First-principles data

At the PBEsol on HSE06 geometries level, B on Si's site next to interstitial Li in alpha-quartz SiO2 [P3221] (charge -1, spin 1/2, about C1 symmetry, nucleus: Li with 3 O at 1.86 to 2.09 Å, 1 B at 2.42 Å and 1 Si at 2.60 Å, part of the defect, 2.6 Å from the atom with the most spin) (remark: this charge is never the stable one) shows a ⁷Li Fermi contact coupling A_iso of 43.6 MHz, an axial component b of the ⁷Li hyperfine tensor (A∥ = A_iso + 2b) of 3.76 MHz, an e²qQ/h for ⁷Li of 0.14 MHz and a site spin magnetisation (Voronoi-cell integration) of 0.177 electrons.
According to HSE06 ΔSCF on r²SCAN+rVV10 geometries, a Si atom (in Cl5Si2; bonded to 2 Cl and Si, and to 2 O of the surface) of the adsorbed product of the step O-H* + Si2Cl6 → O-Si(SiCl3)Cl2* + HCl (SiCl3 = trichlorosilyl) on OH-terminated β-Ga₂O₃(010) with 5.8 terminal and 5.8 bridging hydroxyls per nm² (θ = 0.73 nm⁻²) (remark: not checked against measurements; the product may have lower forms) has a Si 2p3/2 binding energy shift relative to Si bonded to 3 Cl and Si in gas-phase Si₂Cl₆ of -1.81 eV.
According to r²SCAN on HSE06 geometries, the vacancy-Ge pair (V_{N}–Ge_{Ga}) in gallium nitride (charge +1, spin 1/2, about C3v symmetry, nucleus: Ga with 4 N at 1.94 to 1.97 Å, 3.18 Å from the atom with the most spin, mean of 6 alike) (remark: the isotropic part lacks core polarization; in a test radical the isotropic part was over 25% off the all-electron value) has an isotropic hyperfine parameter a(⁶⁹Ga) of -9.58 MHz and a dipolar hyperfine coupling T(⁶⁹Ga) (A∥ = A_iso + 2T) of -0.45 MHz.
According to harmonic transition-state theory on optB88-vdW//rev-vdW-DF2, the decomposition of adsorbed SiH₃N(CH₃)₂ to adsorbed SiH₂N(CH₃)₂ and adsorbed H on silicon-terminated C54 TiSi₂(111) with 8.8 preadsorbed bromine atoms per square nanometer (simulation cell of 1.36 nm² in the surface plane) (remark: the same calculation in rev-vdW-DF2 missed its lab check on clean surfaces' barriers; the layer has a lower arrangement that the search missed; the surface itself rearranges; the search may have missed a lower arrangement of the layer; may include a further rebuilding of the surface; the layer is metastable; may be too fast, as any rise to the separated fragments isn't counted) has a log10 γ (reaction probability per gas-phase collision with the surface, no blocking by the layer, 300 °C) of -12.5.
According to HSE06 on r²SCAN geometries, an O atom (bonded to 2 Ga and 1 Zn; 3.67 Å from the defect) at an O vacancy with one H 3.9 Å away (charge -1; as H on metal; the missing O was bonded to 1 In, 2 Ga and 1 Zn; the metals nearest to the vacant site are Ga at 1.8 Å, In at 2.0 Å, In at 2.2 Å, Zn at 2.5 Å and In at 3.2 Å) in amorphous 1:2:1 indium-gallium-zinc oxide (remark: such values missed their lab check; a learned potential made the glass; the structure isn't a minimum in HSE06; metals trap two of the electrons, and in HSE06 such forms are almost never as stable as charge +1) has an electric quadrupole coupling constant C_Q of the O-17 nucleus of 4.76 MHz.
At the r2SCAN level, an O atom (bonded to 3 Ga; 2.76 Å from the defect) at an O vacancy (charge 0; the missing O was bonded to 3 Ga; nearest metals Ga at 1.6 Å, Ga at 1.6 Å, Ga at 2.9 Å, Zn at 3.7 Å and Ga at 3.7 Å) in amorphous gallium-zinc oxide (5:1 Ga:Zn) (remark: not checked against measurements; a learned potential made the glass; with the core hole its sign may differ) shows an initial-state oxygen 1s core-electron binding energy minus its mean value in the film without defects of -0.13 eV and an initial-state O 1s core-level shift (CLS) from the same atom's binding energy in the pristine structure of -0.36 eV.
According to BEEF-vdW on rev-vdW-DF2 geometries, an ordered monolayer of the thiol C11H24S (R-SH → RS* + H*, R = undecyl, H* on a surface anion) on pristine (110) surface of rutile SnO₂ (grafting density 4.66 molecules/nm², 2 per simulation cell) (remark: this kind of calculation missed its lab check; sensitive to the slab's thickness; such changes were mostly too negative; may be far off, as the layer closes the slab's gap) has a ΔWF upon coating (vacuum-level offset, band bending not included) of -2.41 eV.
At the PBEsol level, an isolated Ru adatom on Pt(111) covered with 0.25 ML of I (remark: the same calculation in r2SCAN+rVV10 missed its lab check on metal adatoms; the adatom is metastable, as it's lower once it enters or rearranges the surface; functionals disagree on its spin; the added element's arrangement is assumed) shows an adatom adsorption energy, E_ads = E(slab+atom) − E(slab) − E(atom) of -6.032 eV.
According to RPBE//r²SCAN+rVV10, the etch step (*Ge)2(*SiH)Ge• + F2(g) → (*Ge)2(*SiH)GeF + F(g) (the dangling bond taking F from F2) on (100)-oriented Si₀.₅Ge₀.₅ with a 2×1 surface whose dimer atoms each carry one H (periodic slab with a lateral area of 1.22 nm²) (remark: r2SCAN+rVV10 missed its lab check on barriers; no saddle was found; one random arrangement of the alloy; other bonds change too; semilocal DFT tends to lower or remove radicals' barriers) has an overall Ea (max. rise from any state to a later one, incl. desorption) of 3.45 eV.
At the B3LYP-D4/C-PCM level, the second intermediate in the aqueous oxidation of the Si-H bond of Si(SiH3)(CH3)(OH)-H (a cluster model of silicon with carbon) by peracetic acid (3 further explicit waters, etchant at 1 mol/L, multistep oxidation; at this point: adduct) shows a silicon–hydrogen separation along the bond to the leaving group of 1.478 Å.
According to r²SCAN ΔSCF on r²SCAN+rVV10 geometries, a C atom (in C5H7O2; bonded to 3 H and C; one of 2 alike) of the adsorbed product of the step Cu(acac)2 → Cu(acac)* + acac* on bare (111)-oriented iridium surface (θ = 0.98 nm⁻²) (remark: not checked against measurements; the product may have lower forms) has a XPS chemical shift of C 1s vs. C bonded to 4 H in CH₄(g) (adsorbate-free surface work function added) of -0.46 eV, an initial-state C 1s binding energy shift (vs. C bound to 4 H in gaseous CH₄, work function of the adsorbate-free surface added) of 2.37 eV and a final-state (FS) term of the C 1s CLS (ref. C bound to 4 H in CH₄ gas, adsorbate-free surface WF added) of -2.83 eV.
According to HSE06, the O-Ti pair (Oᵢ–Ti_{Hf}) in baddeleyite-type hafnia (charge +1, spin 1/2, about C1 symmetry, nucleus: O with 2 Hf at 2.05 to 2.07 Å and 1 Ti at 2.08 Å, 3.19 Å from the atom with the most spin) has a smallest-magnitude principal value of the ¹⁷O hyperfine tensor of -1.16 MHz, a ¹⁷O HFC principal value Aii (second largest in magnitude) of -1.45 MHz, a ¹⁷O principal hyperfine coupling constant (largest in magnitude) of -8.87 MHz and a core-polarization contribution to the ¹⁷O isotropic hyperfine coupling constant of 1.97 MHz.